First-principles data

Formula  Space group  Method  net magnetization [μ_B/atom]
Na2Cu3MgO6  P-1  r²SCAN  0.0
Nb6GaSn  Pm-3  r²SCAN  0.2
monoclinic Pb3(PO4)2  C2/m  GGA-PBE  0.0
hexagonal Hf6Hg2Se  P-62m  r²SCAN  0.0